{"compound": "Sr2Zn3Ga4Ge", "space_group": "P-4m2", "system": "neutral O interstitial, 30-atom cell", "method": "r²SCAN", "maximum host-atom displacement [Å]": 0.289}
{"compound": "La2P3Rh4Sc", "space_group": "P-4m2, no. 115", "system": "neutral La self-interstitial (La_i), 30-atom cell", "method": "r²SCAN", "maximum host-atom displacement [Å]": 1.171}
{"compound": "Ge3S2Se2Sn", "space_group": "Cm, no. 8", "system": "neutral Li at an interstitial site (Li_i), 32-atom cell", "method": "r²SCAN+rVV10", "maximum host-atom displacement [Å]": 0.343}
{"compound": "PbCd5S2Se4", "space_group": "Cm", "system": "neutral H interstitial, 36-atom cell", "method": "r²SCAN", "maximum host-atom displacement [Å]": 0.464}